First-principles data

MoN₂Ta in P3̄m1 / DFT-r2SCAN / volume per atom 10 Å^3/atom
Au₅Pd₂Zn in Pbam, Ga-for-Au substitution (GaAu) (site 3 of 3), 1 out of 20 / r2SCAN+rVV10 (remark: doubtful: it includes the strain energy of another functional's geometry) / substitution energy E_sub -0.9 eV
TiNb2 in I4/mmm, (110) surface, 11.5 Å film / HSEsol / E_vac − E_F 4.7 eV
ordered In₀.₂₅Ga₀.₇₅N in R3m, Cd-for-In substitution (CdIn), 1 out of 4 / DFT-r2SCAN / cell parameter a 3.256 Å / cell length c 32.53 Å / mean dopant-site bond length (CN = 4) 2.174 Å / volume change per atom -0.068 %
Ca₆O₈Pt in Fm3̄m / DFT-PBEsol / calculated widest band gap in the vicinity of the Fermi level 1.842 eV / calculated ε(lowest unoccupied) − ε(highest occupied) 1.842 eV
Cs2OsCl5Br in I4mm, (100) surface, 7.3 Å film / DFT-r2SCAN / net spin moment 0.2 μB per atom
BiO₆ScSr₂ in P2₁/c / DFT-PBEsol / elastic-constant Debye temperature T_D 471.6 K
Hf3ZrSe6Te2 in Cm, sheet, 1 layer / r2SCAN+D3(BJ) / calculated band gap E_g 0.3 eV
La2Rh3Zn in P63/mmc, (10-10) surface, 4.8 Å film / DFT-HSE06 (remark: doubtful: it includes the strain energy of another functional's geometry) / surface energy per unit area 1.2 J m⁻²
Mo₃Nb₅ in P4/mmm, (110) facet, 9.1-Å-thick slab / DFT-PBEsol / surface energy per unit area 2.7 J m⁻²
C₂NbSi in Pmn2₁, neutral C vacancy (VC) (next to 3 Nb and 1 Si), supercell of 32 atoms / DFT-r2SCAN / density of states N(E) averaged over approximately E_F ± 0.4 eV 0.388 states/eV per atom
Mg2Pd3Sn3 in P63/mcm, (11-20) surface, 7.9 Å film / DFT-HSE06 (remark: doubtful: it includes the strain energy of another functional's geometry) / surface energy per unit area 1.1 J m⁻²
ordered GaSe₀.₅S₀.₅ in R3m / DFT (LDA) / ΔE_f -0.6 eV atom⁻¹
Mo₂Ni₃Ru₃ in P6̄m2, Ag-for-Ru substitution (AgRu), 1 out of 9 / DFT-HSE06 / density of states N(E) averaged over approximately E_F ± 0.4 eV 0.528 states/eV per atom
Ag₂AsCu₄PS₈ in Pm / MS-PBEl (remark: doubtful: it includes the strain energy of another functional's geometry) / ΔE_f -0.1 eV atom⁻¹
Ag₂In₂Sn in P4/mbm, (101) facet, 6.1-Å-thick slab / r2SCAN+SOC / E_vac − E_F 4.1 eV